electron ionization of gaseous Ni(OH)2 with neutral loss of Ni(OH) to leave OH⁺ and 2 free electrons by r2SCAN-D4//ωB97X-D3(BJ) (remark: not checked against measurements) -> thermodynamic threshold energy at 0 K 17.22 eV
Cl-decorated O vacancy near the interface of amorphous HfO2 on amorphous In2O3, a-In2O3 side of interface 1, d = 2.4 Å by r²SCAN (remark: one site in one model; a lower structure may be missing; not checked against measurements) -> reaction energy of passivation with Cl2 as the atomic reservoir, E_F at midgap of amorphous In2O3 (negative if exothermic) 0.65 eV, energy of reaction for passivation from HCl with 1/2 H2 given off, Fermi energy at midgap of amorphous In2O3 (negative = exothermic) 1.62 eV
wurtzite BeO with Zn on 8.33% of the cation sites, stress-free, one quasi-random Be44Zn4O48 cell by r2SCAN+rVV10 -> effective coordination number (ECN) of Be 4.0, average bond distance of Be to its bonded neighbors 1.653 Å, effective coordination number (ECN) of Zn 4.0, average bond distance of Zn to its bonded neighbors 1.893 Å, effective coordination number (ECN) of O 3.8, average bond distance of O to its bonded neighbors 1.659 Å
superlattice of alternating rutile TiO2 and HfO2 layers in the (100) orientation, 1 and 1 cation planes in turn, stress-free, space group Cmm2 by r2SCAN+rVV10 (remark: not checked against measurements) -> average length of the bonds to hafnium 2.071 Å, shortest bond distance involving hafnium 2.059 Å, ECN of Hf 6, largest Hf displacement magnitude u_max from ideal positions 0.01 Å, average length of the bonds to titanium 1.934 Å, shortest bond distance involving titanium 1.853 Å
polar o-Hf0.5Zr0.5O2 with 6.25% of the cations replaced by Ge, (111) film, 0% biaxial strain, one Hf15Zr15Ge2O64 SQS by r2SCAN+rVV10 -> effective coordination number (ECN) of Ge 5.6, average bond distance of Ge to its bonded neighbors 1.920 Å, effective coordination number (ECN) of Hf 6.5, average bond distance of Hf to its bonded neighbors 2.118 Å, effective coordination number (ECN) of Zr 6.6, average bond distance of Zr to its bonded neighbors 2.137 Å
the aqueous equilibrium [Cu(H2O)6]²⁺ + C7H5N2⁻ ⇌ [Cu(C7H6N2)(OH)(H2O)4]⁺ + H2O, ligand, in any protonation state: benzimidazole by LC-ωPBE-D3(BJ)/SMD//B3LYP-D4 with no outer waters (remark: the same calculation in ωB97M-V/SMD missed its lab check; the method's mean absolute error on like measurements is 8.8 log units) -> log₁₀ K_bind (25 °C) 17.9
β-phase ZrF4(100), reaction Zr* + F* + Ga(NMe2)3(g) → Zr(NMe2)* + GaF(NMe2)2(g) at a top Zr atom (originally bonded to 6 F), 1.54 nm² surface cell by RPBE//r2SCAN+rVV10 (remark: not checked against measurements) -> reaction energy of the ligand uptake step 0.21 eV
H-terminated Si(111) (one H per surface Si atom), etch step (*Si)GeHCl2 + H2O(g) → *SiH + GeHCl2(OH)(g) (H2O breaking the last Ge-Si back bond), 1.15 nm² surface cell by transition-state theory on RPBE//r2SCAN+rVV10 (remark: r2SCAN+rVV10 missed its lab check on barriers) -> decadic logarithm of the barrier-crossing frequency per vacant site in s⁻¹ from the gas at 1 Torr and 25 °C -29.7, decadic logarithm of the barrier-crossing frequency per vacant site in s⁻¹ from the gas at 1 Torr and 250 °C -16.0, decadic logarithm of the barrier-crossing frequency per vacant site in s⁻¹ from the gas at 1 Torr and 600 °C -8.6